Simulation summary

With EAM (force field), we obtain for Co₃Pt₂ (#164) a shear modulus (Hill average) of 62.59 GPa, a Young's modulus (Hill average) of 171.3 GPa, an elastic constant C11 of 299.2 GPa, an elastic constant C12 of 190.3 GPa, an elastic constant C13 of 164.0 GPa and an elastic constant C33 of 322.5 GPa. Calculations on W₃Ge (#223) with PET-OMAD-S (machine-learned potential) yield a shear modulus (Hill average) of 112.9 GPa, a Young's modulus (Hill average) of 295.3 GPa, an elastic constant C11 of 479.7 GPa, an elastic constant C12 of 143.4 GPa, an elastic constant C44 of 86.06 GPa and a Poisson's ratio (Hill average) of 0.307. With PET-OMAD-S (machine-learned potential), we obtain for YIn₃N₄ (#221) a shear modulus (Hill average) of 100.2 GPa, a Young's modulus (Hill average) of 248.3 GPa, an elastic constant C11 of 277.9 GPa, an elastic constant C12 of 98.98 GPa, an elastic constant C44 of 108.1 GPa and a Poisson's ratio (Hill average) of 0.239. Calculations on NbSn₃S₇Se (#160) with MACE-MPA-0 (machine-learned potential) yield a shear modulus (Hill average) of 21.88 GPa, a Young's modulus (Hill average) of 55.14 GPa, an elastic constant C11 of 70.65 GPa, an elastic constant C12 of 22.80 GPa, an elastic constant C13 of 19.08 GPa and an elastic constant C33 of 82.10 GPa. With PET-OMat-S (machine-learned potential), we obtain for AuGaS₂ (#84) a shear modulus (Hill average) of 4.74 GPa, a Young's modulus (Hill average) of 11.65 GPa, an elastic constant C11 of 14.37 GPa, an elastic constant C12 of -3.92 GPa, an elastic constant C13 of 3.34 GPa and an elastic constant C33 of 48.64 GPa. Calculations on Rb3NbCO8 (Cm) with PET-MAD-S 1.6 (machine-learned potential) yield a shear modulus (Hill average) of 11.59 GPa, a Young's modulus (Hill average) of 30.53 GPa, a Poisson's ratio (Hill average) of 0.317, a longitudinal speed of sound in a polycrystal of 3.463 km/s, a transverse speed of sound in a polycrystal of 1.794 km/s and an elastic Debye temperature of 230.9 K. Calculations on Pd₅ZnAl₂ (#65) with PET-OMat-S (machine-learned potential) yield a shear modulus (Hill average) of 65.15 GPa, a Young's modulus (Hill average) of 171.2 GPa, a Poisson's ratio (Hill average) of 0.314, a longitudinal speed of sound in a polycrystal of 5.101 km/s, a transverse speed of sound in a polycrystal of 2.658 km/s and an elastic Debye temperature of 361.8 K. Calculations on Ca₂MgO₃ (#164) with MACE-MPA-0 (machine-learned potential) yield a shear modulus (Hill average) of 75.30 GPa, a Young's modulus (Hill average) of 185.4 GPa, an elastic constant C11 of 209.8 GPa, an elastic constant C12 of 73.32 GPa, an elastic constant C13 of 55.81 GPa and an elastic constant C33 of 244.5 GPa. With MACE-MPA-0+D3(BJ) (machine-learned potential), we obtain for C2H6N10S2 (P-1) a shear modulus (Hill average) of 9.40 GPa, a Young's modulus (Hill average) of 24.90 GPa and a Poisson's ratio (Hill average) of 0.325. With DFT-r2SCAN, we obtain for Hg₄STe₃ (#156) a shear modulus (Hill average) of 12.20 GPa, a Young's modulus (Hill average) of 33.45 GPa, an elastic constant C11 of 59.32 GPa, an elastic constant C12 of 38.48 GPa, an elastic constant C13 of 29.89 GPa and an elastic constant C33 of 75.33 GPa. With SevenNet-0 (machine-learned potential), we obtain for YRu₂GeSi (#107) a shear modulus (Hill average) of 42.39 GPa, a Young's modulus (Hill average) of 115.5 GPa, an elastic constant C11 of 209.4 GPa, an elastic constant C12 of 109.2 GPa, an elastic constant C13 of 106.8 GPa and an elastic constant C33 of 197.7 GPa. Calculations on BaBiPO₆ (#149) with SevenNet-0 (machine-learned potential) yield a shear modulus (Hill average) of 31.84 GPa, a Young's modulus (Hill average) of 85.00 GPa, an elastic constant C11 of 166.0 GPa, an elastic constant C12 of 95.54 GPa, an elastic constant C13 of 49.50 GPa and an elastic constant C33 of 99.52 GPa.